DFT results

B1 Si3 Ta5 (P63/mcm) by r²SCAN → ρ_calc 12.69 g/cm^3, energy above the convex hull of competing phases 10 meV/atom, cohesive energy of the solid 7.34 eV/atom, DOS(EF) 0.39 per eV per atom
Ba2 K1 O5 P1 (I4/mcm) by r²SCAN → ρ_calc 4.68 g/cm^3, energy above the convex hull of competing phases 45 meV/atom, cohesive energy of the solid 5.32 eV/atom
Cr7 Mg5 O16 (C2221) by r²SCAN+U → ρ_calc 4.24 g/cm^3, energy above the convex hull of competing phases 9 meV/atom
Se1 Ta2 (P4/nmm) by r²SCAN+D4 → ρ_calc 12.79 g/cm^3, energy above the convex hull of competing phases -3 meV/atom, DOS(EF) 0.64 per eV per atom
beta-GaSe (P63/mmc) by vdW-DF-cx → ρ_calc 5.06 g/cm^3, energy above the convex hull of competing phases -67 meV/atom [experiment: density 5.03 g/cm³ (hexagonal)]
Y3NiSb3 (P4/nmm) by r²SCAN → ρ_calc 6.27 g/cm^3, cohesive energy of the solid 4.70 eV/atom, DOS(EF) 0.203 per eV per atom
La1 Mn7 O24 Y8 (P-1) by r²SCAN+U → ρ_calc 5.63 g/cm^3, energy above the convex hull of competing phases 78 meV/atom
BaY2PdO5 (P4/mbm) by r²SCAN+rVV10 → ρ_calc 6.75 g/cm^3, energy above the convex hull of competing phases -18 meV/atom, cohesive energy of the solid 6.32 eV/atom
Hf3 N6 Sc2 (C2/m), no spin by r²SCAN+rVV10 → ρ_calc 9.47 g/cm^3, cohesive energy of the solid 7.07 eV/atom, DOS(EF) 0.192 per eV per atom
Sr3In4Se5 (P-3m1) by r²SCAN+rVV10 → ρ_calc 5.28 g/cm^3, energy above the convex hull of competing phases 52 meV/atom, cohesive energy of the solid 3.85 eV/atom
Ca2PaN3 (Cmcm) by r²SCAN → ρ_calc 5.80 g/cm^3, energy above the convex hull of competing phases 347 meV/atom, cohesive energy of the solid 5.48 eV/atom
In3 Pt3 Sn4 (Im-3m) by r²SCAN → ρ_calc 10.68 g/cm^3, energy above the convex hull of competing phases 100 meV/atom, cohesive energy of the solid 4.13 eV/atom, DOS(EF) 0.30 per eV per atom
O10 Rh1 Sn2 Sr4 (P21/c) by r²SCAN → ρ_calc 6.12 g/cm^3, energy above the convex hull of competing phases 26 meV/atom, cohesive energy of the solid 5.14 eV/atom
Al2 Te3 (P42/mnm) by r²SCAN → ρ_calc 4.26 g/cm^3, energy above the convex hull of competing phases 53 meV/atom, cohesive energy of the solid 3.31 eV/atom [experiment: Al2 Te3 (defect wurtzite): density 4.5 g/cm³; Al2 Te3 (phase not stated): cohesive energy 3.36 eV per atom (heats of formation)]
Ni1 Ta1 Te2 (Pmna) by r²SCAN → ρ_calc 8.66 g/cm^3, energy above the convex hull of competing phases 4 meV/atom, cohesive energy of the solid 4.71 eV/atom, DOS(EF) 0.43 per eV per atom
KHf2Zr2N5 (R-3m) by GGA-PBEsol → ρ_calc 8.36 g/cm^3, energy above the convex hull of competing phases 11 meV/atom, DOS(EF) 0.15 per eV per atom
Ni2Pt6Si8H (P1), no spin by r²SCAN → ρ_calc 10.69 g/cm^3, DOS(EF) 0.261 per eV per atom
MgNi2O4 (Imma) by r²SCAN+U → ρ_calc 4.89 g/cm^3, energy above the convex hull of competing phases 13 meV/atom
O11 Sn1 Ta4 (P2/c) by r²SCAN → ρ_calc 8.44 g/cm^3, energy above the convex hull of competing phases 0 meV/atom, cohesive energy of the solid 7.04 eV/atom
HgGa2O4 (C2/m) by r²SCAN → ρ_calc 8.00 g/cm^3, energy above the convex hull of competing phases 7 meV/atom, cohesive energy of the solid 4.06 eV/atom
Cs1 Li3 Ni10 O18 Te2 (C2/m) by r²SCAN+U → ρ_calc 5.39 g/cm^3, energy above the convex hull of competing phases 41 meV/atom
Cs1 Sb1 Se3 (P21) by r²SCAN+rVV10 → ρ_calc 4.64 g/cm^3, energy above the convex hull of competing phases 36 meV/atom, cohesive energy of the solid 2.99 eV/atom
B6 Np1 O12 (R-3) by r²SCAN+rVV10 → ρ_calc 3.92 g/cm^3, energy above the convex hull of competing phases 83 meV/atom, cohesive energy of the solid 6.63 eV/atom
Zr5TlB8Bi (P3m1) by r²SCAN+rVV10 → ρ_calc 7.92 g/cm^3, energy above the convex hull of competing phases 65 meV/atom, cohesive energy of the solid 6.55 eV/atom, DOS(EF) 0.13 per eV per atom